Relaxed structures from a DFT study of interstitial O near the interface of Al2O3 on As-terminated In0.5Ga0.5As(001)

They can include metastable forms and reference structures, such as a clean host or a free molecule. Learned potentials proposed many of the starting structures, and made any amorphous part.

A periodic cell (Al58As56Ga24H4In24O82, charge +1, net moment 1 μB), relaxed in r2SCAN:
248
Lattice="11.849 0 0 0 11.7451 0 -0.5169 -0.4714 31.2563" pbc="T T T"
As 0.927 0.724 0.232
As 4.136 4.708 0.216
As 7.947 2.065 0.253
As 8.119 7.737 0.265
As 10.649 4.827 0.411
H 5.245 5.73 0.414
As 0.671 6.493 0.505
As 3.473 9.343 0.635
As 9.605 9.696 0.644
In 11.809 2.748 1.566
In 5.799 8.717 1.552
Ga 2.654 11.457 1.602
In 5.726 2.933 1.683
Ga 8.526 -0.003 1.75
Ga 2.625 5.709 1.913
Ga 9.009 5.932 1.864
In 11.698 8.604 1.882
As 4.114 1.294 3.01
As 10.092 1.377 3.114
As 7.394 4.406 3.114
As 4.194 7.187 3.186
As 7.262 10.16 3.217
As 1.425 4.101 3.304
As 1.403 10.122 3.304
As 10.146 7.277 3.515
Ga 8.699 2.822 4.573
In 5.666 11.658 4.635
Ga 2.862 2.709 4.671
In 5.727 5.709 4.686
Ga 2.817 8.632 4.672
In 11.598 11.608 4.663
In 11.729 5.635 4.772
Ga 8.665 8.738 4.766
As 1.441 1.274 6.125
As 7.337 1.349 6.079
As 4.135 10.147 6.141
As 4.188 4.186 6.16
As 10.036 4.216 6.159
As 1.469 7.171 6.166
As 7.309 7.205 6.162
As 10.056 10.165 6.202
Ga 8.686 -0.102 7.585
In 5.785 2.761 7.641
In 11.695 2.76 7.577
Ga 2.816 5.684 7.583
Ga 8.693 5.732 7.603
In 11.683 8.641 7.609
In 5.734 8.689 7.613
Ga 2.775 11.574 7.627
As 1.433 4.248 9.05
As 4.165 7.157 9.045
As 4.165 1.295 9.105
As 10.085 1.31 9.052
As 7.354 4.264 9.109
As 10.063 7.186 9.091
As 1.428 10.101 9.106
As 7.346 10.161 9.064
In 11.661 -0.156 10.533
Ga 2.802 2.806 10.516
Ga 8.757 2.782 10.509
In 11.658 5.674 10.524
Ga 2.808 8.587 10.511
Ga 8.691 8.69 10.529
In 5.78 -0.156 10.58
In 5.732 5.732 10.56
As 7.41 1.348 12.016
As 1.407 1.367 11.962
As 10.104 4.181 12.03
As 1.432 7.121 11.979
As 7.323 7.218 12.016
As 4.21 10.023 11.974
As 10.059 10.146 12.024
As 4.145 4.256 12.054
Ga 2.816 -0.174 13.243
Ga 8.689 5.686 13.374
In -0.176 8.604 13.378
Ga 8.769 -0.072 13.521
In 5.84 2.837 13.474
Ga 2.726 5.676 13.523
In -0.139 2.762 13.571
In 5.769 8.639 13.597
As 4.219 1.202 14.707
As 1.377 10.234 14.694
As 10.109 7.057 14.8
As 7.36 4.369 14.996
As 4.044 7.164 15.015
As 7.474 10.153 14.985
As 1.435 4.178 15.141
As 10.153 1.341 15.153
Ga 2.634 8.811 16.202
In 5.827 -0.064 16.333
Ga 2.943 2.506 16.318
Ga 8.98 8.618 16.303
Ga 8.745 2.959 16.478
In 5.593 5.658 16.534
In 11.561 5.684 16.492
In -0.135 11.39 16.511
As 7.042 7.65 17.463
As 0.73 7.9 17.518
As 3.844 10.477 17.666
H 8.487 0.414 17.815
As 2.066 0.566 17.795
As 7.378 1.448 17.825
As 4.582 3.524 17.763
As 10.688 9.431 17.963
As 9.989 4.498 18.26
H 1.202 7.708 18.942
O 4.358 9.849 19.208
Al 3.007 4.001 19.432
O 1.392 4.692 19.729
O 9.567 -0.259 19.768
O 6.849 5.91 19.822
O 0.041 1.925 19.908
Al -0.149 3.724 19.869
Al 6.896 7.883 19.904
Al 8.608 5.738 19.977
O 6.892 9.635 20.101
Al 1.658 1.053 20.159
Al 7.435 1.778 20.292
O 4.373 0.434 20.398
O 8.749 7.501 20.417
Al 10.408 1.036 20.484
O 9.144 2.336 20.515
O 3.805 5.199 20.548
Al 5.373 10.742 20.45
Al 8.228 10.704 20.527
O 2.736 2.542 20.562
O 6.055 2.856 20.724
Al 4.465 2.03 20.831
O 7.006 0.185 20.893
Al 5.456 5.78 20.889
Al 2.102 5.87 21.036
O 5.43 7.543 21.066
O 1.156 -0.112 21.318
O 2.595 7.542 21.397
O 11.161 3.846 21.588
O 8.74 4.971 21.599
O 0.351 6.405 21.589
Al 9.806 8.281 21.672
O -0.341 8.919 21.848
O 9.064 9.895 21.881
Al 9.336 3.332 22.01
Al 4.107 8.35 21.988
O 4.688 10.05 22.017
O 10.518 0.759 22.266
O 6.233 5.17 22.412
Al 1.047 7.868 22.393
Al 0.631 10.415 22.395
O 4.369 2.741 22.525
Al 6.16 3.376 22.482
O 1.97 4.812 22.507
O 7.77 2.554 22.601
Al 0.162 5.011 22.631
Al 2.707 3.294 22.883
Al 7.923 5.921 22.928
O 9.276 7.183 22.997
O 1.905 9.403 23.042
Al 9.711 10.858 23.216
Al 11.407 1.865 23.342
O 1.234 2.466 23.341
Al 4.788 11.004 23.549
O 5.877 0.787 23.735
O 10.079 3.01 23.674
O 4.086 7.725 23.699
O 11.383 10.74 23.826
O 8.462 0.051 24.004
Al 7.462 1.508 24.012
O 3.527 0.543 24.123
O 1.212 7.301 24.087
O 7.082 7.073 24.235
O 6.12 3.178 24.317
O 11.43 5.174 24.32
O 8.305 4.864 24.382
O 6.125 10.045 24.362
Al 4.635 1.953 24.464
O 9.043 9.461 24.527
Al 8.797 7.738 24.635
Al 2.573 8.577 24.559
O 3.219 3.33 24.67
Al 5.379 7.203 24.773
O 3.755 9.983 24.839
Al 9.945 4.303 24.909
O -0.05 1.401 25.017
Al 7.704 10.475 24.96
Al 6.677 4.655 25.125
Al 1.493 2.388 25.254
O 5.109 5.5 25.279
Al 0.799 6.096 25.329
Al -0.153 -0.289 25.407
Al 3.012 -0.289 25.669
O 7.888 1.678 25.809
Al 3.607 4.644 25.852
O 2.458 5.906 25.948
O 1.344 10.749 25.932
O 9.564 6.976 25.962
Al 5.307 9.866 25.977
O 2.452 1.308 26.299
O 4.939 1.986 26.276
O 0.953 3.687 26.268
O 5.316 8.106 26.305
O 2.227 8.442 26.318
O 10.3 0.04 26.49
O 9.848 3.462 26.455
Al 9.517 1.671 26.608
O 7.102 10.264 26.594
Al 6.555 2.339 26.781
O 6.814 4.104 26.766
O 0.285 6.714 26.916
O 4.406 11.122 26.877
Al 10.575 7.558 27.253
O 11.14 9.255 27.264
Al 1.134 9.561 27.34
O 3.506 3.862 27.475
Al 2.136 6.989 27.48
Al 3.493 2.041 27.555
Al 1.093 3.661 28.004
Al 5.202 7.627 28.039
Al 10.619 10.824 27.999
O 3.832 6.529 28.243
Al 9.685 3.71 28.314
Al 7.687 10.019 28.256
O 9.373 1.933 28.379
O 6.897 2.029 28.445
Al 6.752 4.856 28.363
O 6.586 6.592 28.425
O 8.411 8.466 28.363
O 0.461 11.133 28.376
O 1.847 2.134 28.635
Al 4.747 11.219 28.644
O 11.343 4.11 28.701
O 1.678 5.301 28.714
O 1.768 8.45 28.661
O 9.044 11.113 28.731
O 8.461 4.919 28.772
O 10.338 6.765 28.847
O 4.7 9.163 28.779
O 4.452 1.34 28.911
Al 3.613 4.902 28.994
O 6.543 11.174 29.012
Al 8.438 6.865 29.1
Al 7.993 0.802 29.216
O 5.422 4.105 29.231
O 2.972 11.04 29.188
Al 1.548 0.457 29.356
Al -0.09 5.741 29.355
Al 3.057 9.277 29.584
Al 5.663 2.359 29.714
H 9.512 9.427 30.471

A periodic cell (Al58As56Ga24H4In24O82, charge +2), relaxed in HSE06:
248
Lattice="11.849 0 0 0 11.7451 0 -0.5169 -0.4714 31.2563" pbc="T T T"
As 0.905 0.746 0.234
As 4.17 4.756 0.245
As 7.96 2.078 0.257
As 8.113 7.774 0.278
As 10.678 4.906 0.426
H 5.276 5.788 0.409
As 0.69 6.564 0.521
As 3.448 9.369 0.666
As 9.59 9.723 0.658
In 11.816 2.8 1.549
In 5.791 8.769 1.552
Ga 2.653 11.514 1.603
In 5.73 2.983 1.697
Ga 8.524 0.038 1.76
Ga 2.638 5.78 1.916
Ga 9.01 5.991 1.876
In 11.697 8.675 1.89
As 4.105 1.361 3.018
As 10.089 1.445 3.104
As 7.39 4.464 3.119
As 4.195 7.257 3.195
As 7.238 10.224 3.212
As 1.411 4.173 3.29
As 1.394 10.198 3.316
As 10.142 7.351 3.52
In 5.653 -0.019 4.634
Ga 8.698 2.89 4.574
In 11.587 -0.048 4.662
Ga 2.845 2.795 4.667
In 5.72 5.779 4.688
Ga 2.809 8.705 4.677
In 11.722 5.706 4.762
Ga 8.646 8.82 4.758
As 1.397 1.394 6.127
As 7.311 1.431 6.077
As 4.156 4.287 6.165
As 10.022 4.311 6.16
As 1.44 7.255 6.165
As 7.272 7.306 6.161
As 4.121 10.234 6.15
As 10.032 10.259 6.193
Ga 2.738 -0.061 7.594
Ga 8.662 -0.009 7.585
In 5.755 2.854 7.619
In 11.679 2.893 7.602
Ga 2.786 5.79 7.598
Ga 8.666 5.838 7.581
In 11.652 8.737 7.585
In 5.713 8.786 7.637
As 10.065 1.42 9.047
As 4.103 1.417 9.074
As 1.381 4.405 9.111
As 7.305 4.385 9.072
As 4.112 7.277 9.074
As 10.028 7.304 9.077
As 1.38 10.223 9.071
As 7.319 10.273 9.094
In 5.688 -0.038 10.539
In 11.647 -0.04 10.516
Ga 2.765 2.922 10.518
Ga 8.71 2.91 10.452
In 5.691 5.83 10.545
Ga 2.736 8.742 10.504
Ga 8.68 8.791 10.543
In 11.605 5.869 10.577
As 7.286 1.525 11.919
As 1.384 1.46 11.978
As 10.048 4.298 12.006
As 7.283 7.317 11.999
As 4.157 10.134 11.976
As 10.051 10.3 12.046
As 4.095 4.378 12.057
As 1.303 7.419 12.068
Ga 2.864 -0.007 13.266
Ga 8.602 0.07 13.363
Ga 8.653 5.802 13.358
Ga 2.63 5.852 13.421
In -0.199 2.87 13.515
In 5.84 3.013 13.489
In 5.727 8.735 13.564
In 11.591 8.892 13.631
As 4.297 1.31 14.714
As 9.975 7.19 14.879
As 3.945 7.281 14.915
As 7.387 10.323 14.884
As 9.89 1.509 14.967
As 1.324 4.395 15.005
As 7.3 4.568 15.048
As 1.618 10.646 15.132
Ga 2.875 2.76 16.035
Ga 8.644 8.702 16.287
In 5.681 -0.145 16.416
Ga 2.904 8.956 16.411
Ga 8.606 3.055 16.498
In 5.405 5.789 16.491
In 11.504 5.82 16.516
In 10.853 11.456 16.57
As 1.366 0.788 16.905
As 0.718 8.034 17.499
As 6.526 7.96 17.542
As 4.539 3.543 17.61
H 8.452 0.437 17.755
As 7.31 1.446 17.829
As 4.745 9.645 17.948
As 10.491 9.325 17.964
As 10.045 4.467 18.26
O 2.048 0.227 18.422
H 0.999 7.78 18.965
Al 3.062 3.889 19.394
O 9.651 -0.274 19.733
O 1.459 4.587 19.742
O 0.09 1.843 19.829
O 6.925 5.852 19.815
Al -0.086 3.64 19.867
Al 6.96 7.792 19.936
Al 1.656 0.87 19.998
Al 8.678 5.659 19.996
O 7.005 9.56 20.212
Al 7.491 1.722 20.307
O 2.82 2.311 20.296
O 4.549 0.238 20.366
O 8.82 7.432 20.395
Al 10.476 1.005 20.496
O 9.194 2.292 20.51
O 3.868 5.084 20.524
Al 8.39 10.633 20.527
O 6.043 2.715 20.716
Al 5.683 10.743 20.676
Al 4.467 1.845 20.81
Al 5.511 5.691 20.86
O 7.173 0.109 20.965
Al 2.178 5.763 21.033
O 5.485 7.455 21.082
O 1.177 -0.215 21.252
O 2.679 7.44 21.403
O 11.228 3.743 21.592
O 8.797 4.903 21.616
O 0.429 6.308 21.585
Al 9.876 8.184 21.675
O -0.272 8.81 21.837
O 9.191 9.823 21.874
Al 9.375 3.258 22.02
Al 4.175 8.249 22.033
O 4.786 9.955 22.053
O 10.579 0.737 22.265
O 6.267 5.065 22.381
Al 1.123 7.777 22.381
Al 0.674 10.331 22.364
O 4.331 2.628 22.478
Al 6.147 3.272 22.46
O 2.034 4.722 22.509
O 7.786 2.481 22.579
Al 0.225 4.921 22.633
Al 7.942 5.832 22.934
Al 2.759 3.249 23.005
O 9.288 7.114 22.99
O 1.962 9.328 23.022
Al 9.743 10.746 23.267
Al 11.446 1.825 23.353
O 1.277 2.421 23.401
Al 4.807 10.918 23.607
O 5.902 0.714 23.72
O 10.106 2.96 23.68
O 4.13 7.656 23.733
O 11.429 10.667 23.813
O 8.491 -0.025 24.002
Al 7.491 1.434 23.997
O 1.265 7.231 24.079
O 3.567 0.46 24.162
O 7.103 7.001 24.228
O 6.121 3.1 24.293
O -0.373 5.107 24.317
O 8.32 4.791 24.391
O 6.151 9.986 24.406
Al 4.672 1.862 24.507
O 9.054 9.394 24.52
Al 8.812 7.666 24.627
Al 2.6 8.508 24.57
O 3.293 3.265 24.721
Al 5.417 7.133 24.809
Al 9.975 4.252 24.913
O 3.782 9.907 24.866
O -0.033 1.328 25.024
Al 7.731 10.42 24.991
Al 6.693 4.561 25.125
Al 1.498 2.303 25.306
O 5.142 5.43 25.296
Al 0.83 6.05 25.331
Al -0.126 -0.362 25.407
Al 3.04 -0.366 25.707
O 7.912 1.616 25.794
Al 3.642 4.589 25.898
O 9.595 6.921 25.947
O 1.368 10.684 25.943
O 2.478 5.836 25.962
Al 5.343 9.794 26.021
O 2.486 1.236 26.323
O 4.976 1.907 26.299
O 0.98 3.61 26.299
O 5.355 8.037 26.337
O 2.233 8.373 26.32
O 10.322 -0.026 26.484
O 9.873 3.402 26.451
Al 9.541 1.611 26.607
O 7.134 10.208 26.619
Al 6.59 2.265 26.792
O 6.832 4.029 26.769
O 0.304 6.66 26.908
O 4.435 11.049 26.9
Al 10.593 7.495 27.253
O 11.156 9.196 27.265
Al 1.146 9.493 27.35
O 3.534 3.8 27.505
Al 2.145 6.925 27.497
Al 3.512 1.981 27.586
Al 1.112 3.608 28.033
Al 10.639 10.765 28
Al 5.217 7.561 28.074
Al 9.703 3.655 28.308
O 3.845 6.464 28.252
Al 7.71 9.962 28.284
O 9.395 1.878 28.371
O 6.926 1.955 28.447
Al 6.77 4.789 28.371
O 8.424 8.407 28.373
O 0.477 11.068 28.384
O 6.599 6.524 28.453
O 1.873 2.078 28.647
O 11.356 4.046 28.721
O 1.684 5.243 28.735
O 1.791 8.393 28.664
O 9.068 11.062 28.735
Al 4.768 11.16 28.67
O 8.476 4.856 28.772
O 10.347 6.703 28.84
O 4.71 9.099 28.805
O 4.479 1.278 28.93
Al 3.628 4.847 29.02
O 6.565 11.109 29.04
Al 8.451 6.812 29.115
Al 8.021 0.748 29.233
O 5.447 4.035 29.245
O 2.986 10.991 29.191
Al 1.557 0.403 29.366
Al -0.1 5.677 29.394
Al 3.063 9.232 29.599
Al 5.699 2.297 29.717
H 9.486 9.466 30.486

A periodic cell (Al58As56Ga24H4In24O82, charge +2), relaxed in HSE06:
248
Lattice="11.849 0 0 0 11.7451 0 -0.5169 -0.4714 31.2563" pbc="T T T"
As 0.908 0.725 0.239
As 7.981 2.08 0.241
As 4.181 4.75 0.242
As 8.128 7.763 0.28
As 10.692 4.893 0.433
H 5.288 5.779 0.405
As 0.704 6.553 0.537
As 3.46 9.346 0.655
As 9.612 9.71 0.656
In -0.018 2.784 1.556
In 5.804 8.759 1.555
Ga 2.666 11.489 1.601
In 5.746 2.964 1.694
Ga 8.547 0.03 1.754
Ga 2.658 5.763 1.925
Ga 9.025 5.973 1.883
In 11.709 8.658 1.907
As 4.128 1.333 3.019
As 10.113 1.424 3.114
As 7.41 4.44 3.123
As 4.221 7.238 3.202
As 7.267 10.205 3.211
As 1.434 4.151 3.295
As 1.419 10.174 3.324
As 10.159 7.326 3.532
In 5.683 -0.044 4.64
Ga 8.72 2.866 4.584
Ga 2.867 2.765 4.671
In 5.747 5.759 4.695
Ga 2.836 8.681 4.689
In 11.616 11.671 4.673
In 11.746 5.68 4.772
Ga 8.67 8.799 4.772
As 1.433 1.359 6.144
As 7.345 1.4 6.09
As 4.192 4.248 6.164
As 10.052 4.277 6.172
As 1.472 7.222 6.176
As 7.307 7.273 6.177
As 4.161 10.2 6.16
As 10.064 10.235 6.209
Ga 2.793 -0.089 7.609
Ga 8.699 -0.035 7.611
In 5.789 2.822 7.632
In 11.689 2.835 7.619
Ga 2.818 5.74 7.597
Ga 8.703 5.804 7.601
In 11.69 8.709 7.597
In 5.747 8.749 7.656
As 4.179 1.366 9.113
As 10.071 1.395 9.107
As 1.43 4.324 9.101
As 7.345 4.337 9.096
As 4.155 7.213 9.075
As 10.074 7.266 9.09
As 1.422 10.206 9.071
As 7.36 10.237 9.108
In -0.155 -0.066 10.54
Ga 2.809 2.856 10.536
Ga 8.704 2.876 10.542
In 11.646 5.776 10.545
Ga 2.788 8.707 10.47
In 5.796 -0.057 10.605
In 5.729 5.77 10.566
Ga 8.732 8.768 10.556
As 1.445 1.411 12.028
As 10.093 4.265 12.046
As 1.353 7.341 11.969
As 7.329 7.27 11.988
As 4.223 10.085 11.954
As 7.344 1.483 12.108
As 4.159 4.283 12.091
As 10.118 10.256 12.058
Ga 2.845 -0.173 13.284
Ga 2.773 5.9 13.326
Ga 8.664 5.76 13.385
Ga 8.818 0.065 13.501
In 5.826 8.73 13.55
In -0.164 2.808 13.556
In -0.178 8.773 13.555
In 5.75 2.895 13.686
As 1.143 4.718 14.827
As 9.904 7.286 14.846
As 4.223 1.04 14.912
As 4.074 7.238 14.881
As 1.525 10.321 14.927
As 7.497 10.312 14.888
As 7.39 4.435 15.078
As 10.208 1.424 15.233
Ga 2.937 8.865 16.336
In 5.592 5.816 16.44
Ga 8.8 8.855 16.35
In 11.355 5.976 16.497
In 5.82 11.467 16.472
Ga 2.564 1.44 16.623
Ga 8.755 2.993 16.573
In -0.121 11.451 16.649
As 1.869 3.705 16.869
As 4.319 3.627 17.377
As 0.798 8.006 17.535
As 6.638 7.983 17.533
As 7.335 1.43 17.844
H 8.467 0.422 17.856
As 4.755 9.556 17.931
O 1.729 0.491 18.006
As 10.7 9.478 18.018
As 10.027 4.532 18.259
H 1.088 7.664 18.98
Al 3.015 3.959 19.358
Al 1.546 0.927 19.727
O 0.022 1.934 19.724
O 9.645 -0.269 19.788
Al -0.092 3.72 19.842
O 6.883 5.862 19.802
O 1.448 4.658 19.851
Al 6.947 7.815 19.932
Al 8.63 5.655 19.983
O 2.8 2.298 20.102
O 6.991 9.587 20.211
O 4.549 0.25 20.28
Al 7.456 1.742 20.315
Al 10.456 1.082 20.449
O 8.79 7.428 20.386
O 9.143 2.348 20.457
O 3.847 5.118 20.512
Al 8.374 10.656 20.57
O 5.987 2.722 20.686
Al 5.676 10.772 20.671
Al 4.399 1.848 20.759
Al 5.482 5.717 20.854
O 1.107 -0.227 20.973
O 7.152 0.13 20.997
Al 2.17 5.82 21.071
O 5.475 7.483 21.085
O 2.66 7.502 21.406
O 11.214 3.805 21.58
O 8.759 4.905 21.604
O 0.402 6.379 21.607
Al 9.856 8.161 21.646
O -0.32 8.858 21.788
O 9.129 9.78 21.908
Al 9.374 3.257 22.001
Al 4.166 8.29 22.02
O 4.768 10 22.046
O 10.637 0.963 22.187
Al 0.616 10.418 22.215
O 4.257 2.653 22.416
Al 6.102 3.272 22.431
O 6.229 5.072 22.367
Al 1.089 7.864 22.363
O 7.758 2.48 22.553
O 2.023 4.808 22.564
Al 0.197 4.981 22.63
Al 7.9 5.835 22.908
Al 2.747 3.325 23.036
O 9.26 7.116 22.99
O 1.894 9.438 22.973
Al 11.431 1.952 23.347
O 1.274 2.49 23.421
Al 9.663 10.556 23.372
Al 4.781 10.952 23.604
O 5.879 0.737 23.703
O 10.074 3.058 23.691
O 4.089 7.709 23.72
O 11.372 10.736 23.727
O 8.465 -0.077 23.993
Al 7.492 1.408 23.954
O 1.223 7.338 24.07
O 3.546 0.497 24.158
O 7.054 7.026 24.21
O 6.064 3.129 24.26
O -0.386 5.175 24.32
O 8.27 4.836 24.39
O 6.109 10.01 24.421
Al 4.655 1.886 24.515
Al 2.545 8.593 24.542
Al 8.764 7.609 24.642
O 9.002 9.348 24.6
O 3.298 3.294 24.733
Al 5.367 7.159 24.796
Al 9.94 4.347 24.925
O 3.744 9.949 24.851
O -0.069 1.387 25.01
Al 7.677 10.418 25.031
Al 6.643 4.577 25.105
Al -0.153 -0.313 25.336
Al 1.477 2.335 25.312
O 5.104 5.46 25.292
Al 0.809 6.137 25.308
Al 3.005 -0.331 25.697
O 7.905 1.632 25.749
Al 3.609 4.624 25.908
O 2.446 5.874 25.944
O 9.583 6.868 25.949
O 1.323 10.711 25.893
Al 5.286 9.806 26.03
O 2.463 1.261 26.322
O 4.97 1.909 26.299
O 0.969 3.626 26.318
O 5.311 8.051 26.328
O 2.212 8.417 26.304
O 10.299 -0.014 26.435
O 9.847 3.446 26.44
Al 9.543 1.645 26.56
O 7.081 10.206 26.646
O 6.806 4.04 26.748
Al 6.588 2.274 26.77
O 0.289 6.703 26.899
O 4.388 11.066 26.903
O 11.125 9.207 27.249
Al 10.565 7.502 27.261
Al 1.114 9.521 27.327
O 3.521 3.819 27.505
Al 2.121 6.963 27.483
Al 3.501 1.998 27.588
Al 1.093 3.615 28.045
Al 10.622 10.789 27.959
Al 5.192 7.57 28.064
O 3.814 6.479 28.242
O 9.391 1.884 28.33
Al 9.687 3.667 28.291
Al 7.692 9.957 28.299
O 6.922 1.958 28.425
Al 6.75 4.801 28.352
O 6.577 6.537 28.44
O 8.424 8.403 28.356
O 0.461 11.089 28.354
O 1.77 8.424 28.648
O 1.864 2.087 28.656
O 11.335 4.048 28.727
O 1.662 5.248 28.746
O 9.055 11.067 28.709
Al 4.753 11.176 28.672
O 8.456 4.864 28.762
O 10.337 6.702 28.847
O 4.694 9.112 28.791
O 4.473 1.291 28.927
Al 3.601 4.863 29.021
Al 8.439 6.811 29.119
O 6.551 11.114 29.05
Al 8.02 0.756 29.212
O 5.441 4.042 29.235
O 2.974 11.005 29.203
Al 1.541 0.409 29.364
Al -0.117 5.672 29.417
Al 3.047 9.244 29.59
Al 5.701 2.307 29.705
H 9.525 9.441 30.486

A periodic cell (Al58As56Ga24H4In24O82, charge +1, net moment 1 μB), relaxed in HSE06:
248
Lattice="11.849 0 0 0 11.7451 0 -0.5169 -0.4714 31.2563" pbc="T T T"
As 0.904 0.73 0.224
As 4.158 4.725 0.225
As 7.957 2.075 0.26
As 8.113 7.755 0.272
As 10.652 4.85 0.401
H 5.262 5.753 0.416
As 0.664 6.512 0.502
As 3.446 9.345 0.656
As 9.591 9.701 0.65
In 11.803 2.768 1.55
In 5.784 8.739 1.547
Ga 2.643 11.483 1.596
Ga 8.519 0.011 1.75
In 5.712 2.946 1.687
Ga 2.621 5.738 1.898
Ga 8.999 5.949 1.857
In 11.688 8.624 1.877
As 4.095 1.321 3.007
As 10.081 1.406 3.096
As 7.376 4.426 3.101
As 4.183 7.213 3.172
As 7.235 10.192 3.199
As 1.403 4.137 3.28
As 1.381 10.151 3.293
As 10.133 7.304 3.504
In 5.641 -0.064 4.627
Ga 8.682 2.848 4.56
In 11.575 11.642 4.646
Ga 2.833 2.75 4.657
In 5.705 5.736 4.67
Ga 2.797 8.66 4.659
Ga 8.639 8.775 4.745
In 11.71 5.661 4.757
As 1.391 1.331 6.099
As 7.301 1.386 6.06
As 4.152 4.236 6.143
As 10.01 4.256 6.141
As 1.432 7.211 6.148
As 7.263 7.256 6.135
As 4.11 10.18 6.129
As 10.022 10.213 6.18
Ga 8.647 -0.059 7.576
In 5.745 2.804 7.611
In 11.656 2.809 7.575
Ga 2.777 5.735 7.578
Ga 8.653 5.786 7.563
In 5.701 8.728 7.617
In 11.645 8.69 7.577
Ga 2.73 11.629 7.581
As 10.039 1.366 9.044
As 1.38 4.309 9.048
As 4.111 7.216 9.05
As 10.015 7.246 9.045
As 4.105 1.35 9.054
As 7.296 4.335 9.056
As 1.37 10.178 9.055
As 7.303 10.213 9.064
In 5.691 -0.1 10.534
In 11.619 -0.104 10.516
Ga 2.757 2.851 10.495
Ga 8.685 2.863 10.463
In 5.679 5.769 10.543
In 11.592 5.757 10.494
Ga 2.737 8.688 10.479
Ga 8.666 8.737 10.521
As 7.28 1.457 11.931
As 1.313 7.267 11.934
As 1.353 1.421 11.951
As 4.102 4.285 12.035
As 10.033 4.265 11.987
As 7.267 7.267 11.98
As 4.139 10.101 11.96
As 10.045 10.197 12.02
Ga 2.763 -0.093 13.266
Ga 8.645 0.015 13.357
Ga 8.624 5.749 13.362
Ga 2.648 5.796 13.365
In -0.209 2.847 13.506
In 5.775 2.879 13.53
In -0.219 8.698 13.5
In 5.714 8.695 13.547
As 4.138 1.256 14.787
As 1.441 10.295 14.825
As 3.972 7.19 14.886
As 9.941 7.161 14.852
As 7.36 10.315 14.852
As 9.967 1.426 14.961
As 1.319 4.415 14.968
As 7.287 4.467 15.03
Ga 2.862 2.87 16.125
Ga 8.709 8.784 16.257
Ga 2.84 8.88 16.299
In 11.39 11.417 16.285
In 5.635 -0.175 16.4
Ga 8.645 2.969 16.46
In 5.479 5.786 16.505
In 11.481 5.816 16.487
As 1.22 1.451 17.313
As 0.701 8.017 17.474
As 6.557 7.991 17.515
H 8.447 0.36 17.742
As 4.58 3.58 17.668
As 7.325 1.383 17.794
As 10.583 9.493 17.861
As 4.684 9.603 17.886
As 10.034 4.46 18.257
O 2.053 0.533 18.567
H 0.986 7.766 18.939
Al 3.059 3.925 19.43
O 9.635 -0.263 19.763
O 1.455 4.625 19.768
O 6.921 5.888 19.825
Al -0.098 3.679 19.88
Al 6.948 7.823 19.919
O 0.075 1.883 20.016
Al 8.676 5.691 19.989
Al 1.663 0.974 20.191
Al 7.49 1.726 20.244
O 6.975 9.592 20.206
O 4.536 0.292 20.376
O 8.821 7.469 20.395
Al 10.439 1.017 20.533
O 9.174 2.307 20.538
O 2.819 2.426 20.515
Al 8.366 10.648 20.538
O 3.867 5.127 20.556
O 6.084 2.748 20.731
Al 5.665 10.784 20.676
Al 4.506 1.896 20.837
Al 5.513 5.725 20.876
O 7.157 0.138 20.971
Al 2.174 5.803 21.051
O 5.485 7.488 21.094
O 1.219 -0.162 21.396
O 2.673 7.48 21.422
O 11.193 3.822 21.601
O 8.779 4.935 21.614
O 0.428 6.348 21.605
Al 9.869 8.217 21.685
O -0.277 8.847 21.872
O 9.168 9.847 21.893
Al 9.371 3.299 22.031
Al 4.175 8.279 22.039
O 4.774 9.992 22.055
O 10.546 0.708 22.304
O 6.271 5.098 22.4
Al 1.119 7.805 22.407
Al 0.674 10.348 22.433
O 4.396 2.643 22.527
Al 6.189 3.303 22.48
O 2.033 4.753 22.524
O 7.811 2.523 22.638
Al 0.224 4.956 22.645
Al 2.763 3.244 22.92
Al 7.949 5.86 22.938
O 9.288 7.139 22.997
O 1.962 9.341 23.062
Al 9.752 10.805 23.257
Al 11.454 1.822 23.352
O 1.278 2.433 23.359
Al 4.812 10.943 23.614
O 10.129 2.969 23.684
O 4.135 7.681 23.741
O 5.915 0.728 23.75
O 11.421 10.676 23.86
O 8.492 -0.003 24.029
Al 7.499 1.458 24.025
O 1.268 7.243 24.102
O 3.572 0.485 24.159
O 6.137 3.128 24.322
O -0.374 5.131 24.331
O 7.109 7.011 24.251
O 8.34 4.815 24.396
O 6.152 9.992 24.404
Al 4.675 1.899 24.487
O 9.055 9.411 24.533
Al 8.82 7.688 24.636
Al 2.609 8.521 24.587
O 3.269 3.283 24.687
Al 5.419 7.153 24.815
Al 9.986 4.256 24.916
O 3.786 9.931 24.877
O 0.004 1.35 25.019
Al 7.731 10.431 24.988
Al 6.706 4.601 25.128
Al 1.531 2.343 25.27
O 5.142 5.45 25.296
Al 0.838 6.051 25.347
Al -0.112 -0.328 25.432
Al 3.046 -0.335 25.706
O 7.917 1.64 25.819
Al 3.638 4.599 25.874
O 2.493 5.864 25.972
O 9.599 6.949 25.961
Al 5.343 9.817 26.023
O 1.38 10.708 25.96
O 2.489 1.266 26.315
O 4.971 1.944 26.293
O 0.997 3.647 26.276
O 5.354 8.06 26.341
O 2.244 8.396 26.336
O 10.341 0.019 26.508
O 9.881 3.42 26.464
Al 9.537 1.638 26.632
O 7.131 10.23 26.621
Al 6.584 2.302 26.79
O 6.842 4.063 26.773
O 0.312 6.675 26.926
O 4.441 11.08 26.902
Al 10.602 7.522 27.256
O 11.163 9.222 27.275
Al 1.155 9.517 27.36
O 3.534 3.823 27.494
Al 2.16 6.947 27.503
Al 3.519 2.004 27.575
Al 1.128 3.631 28.013
Al 10.646 10.792 28.013
Al 5.224 7.587 28.077
Al 9.712 3.682 28.327
O 3.855 6.492 28.266
Al 7.711 9.989 28.284
O 9.394 1.908 28.395
O 6.922 1.984 28.447
Al 6.778 4.817 28.371
O 6.607 6.551 28.449
O 8.424 8.436 28.382
O 0.486 11.089 28.391
O 1.875 2.1 28.641
O 11.372 4.077 28.701
O 1.7 5.268 28.724
O 1.795 8.414 28.674
O 9.069 11.089 28.736
Al 4.772 11.187 28.669
O 8.483 4.887 28.773
O 10.353 6.731 28.843
O 4.719 9.126 28.804
O 4.478 1.304 28.928
Al 3.639 4.865 29.011
O 6.566 11.137 29.04
Al 8.456 6.837 29.115
Al 8.018 0.774 29.236
O 5.451 4.064 29.239
O 2.995 11.011 29.197
Al 1.567 0.426 29.367
Al -0.077 5.709 29.36
Al 3.073 9.25 29.602
Al 5.696 2.324 29.719
H 9.487 9.441 30.478
